Simulation summary

rev-vdW-DF2 gives CH2NH2(ads) → CH2(ads) + NH2(ads) on RhSi(011) with Si termination, MnP structure type, axes b < a < c a C-N distance in the transition state (breaking bond) of 2.14 Å, a magnitude of the transition state's imaginary frequency (rigid slab) of 401 cm-1, a net Bader charge on the adsorbate in the transition state of -0.60 e and a zero-point correction to the forward barrier of -0.11 eV. HSE06//r2SCAN+rVV10 gives the reaction O(g) → O(surface) on H-passivated Si0.5Ge0.5(100)-2×1 (1 H/dimer atom) at an added O coverage of 3.3 atoms nm⁻² (1.23 nm² surface cell) (remark: r2SCAN+rVV10 missed its lab check on metals; a rebuilt layer, which a real surface needn't reach; one random arrangement of the alloy) a mean reaction energy (from zero up to this coverage) of -6.36 eV. r2SCAN gives an O atom (bonded to 3 Ga; 2.82 Å from the defect) at an O vacancy holding one H (charge -1; as H on metal; the missing O was bonded to 3 Ga; nearest metals Ga at 1.6 Å, Ga at 1.8 Å, Ga at 2.1 Å, Ga at 3.4 Å and Ga at 3.6 Å) in amorphous indium gallium zinc oxide with an atomic ratio of In:Ga:Zn = 1:3:2 (remark: such values missed their lab check; a learned potential made the glass; metals trap two of the electrons, and in HSE06 such forms are almost never as stable as charge +1; the sign means little, as η is near 1) a quadrupole coupling C_Q of ¹⁷O of -4.20 MHz and a field-gradient asymmetry η of 0.97. r2SCAN+rVV10 predicts that an inhibitor layer of 1,3-dimethylimidazol-2-ylidene (bound by IMe → C5H7N2* + ½ H2) on bare molybdenum(110) (1.54 nm² supercell) (remark: this method missed its lab check on layers' densities and losses) has a saturation coverage (until sites run out or further molecules gain over 2.0 eV less than the first) of 2.6 molecules per nm².